Simulation summary

| crystal | space group | case | functional | remark | result |
|---|---|---|---|---|---|
| cubic diamond (C) | - | point defect Fe_C, neutral, defect concentration 1 × 10²⁰ cm⁻³ | r²SCAN + T-matrix and Boltzmann transport | this method missed its lab check | lattice thermal conductivity at room temperature with defect scattering from the mass difference only 674 W/m·K; lattice thermal conductivity κL at room temperature including only the force-constant perturbation of the defect 1060 W/m·K |
| diamond cubic Si | Fd-3m | point defect Mn_Si, charge state 0, 3 unpaired spins, defect concentration 1e20 cm⁻³ | HSE06 (partly with r²SCAN force constants) + T-matrix and Boltzmann transport | the same calculation in r2SCAN missed its lab check; leaves out scattering by the defect's spin or reorientation; rough, as its electronic state depends on the k-points | 300 K lattice thermal conductivity with phonon MFPs boundary-limited to 20 nm 12.1 W/m·K; 300 K lattice thermal conductivity with phonon MFPs boundary-limited to 100 nm 20.7 W/m·K; 300 K lattice thermal conductivity with phonon MFPs boundary-limited to 1000 nm 27.3 W/m·K |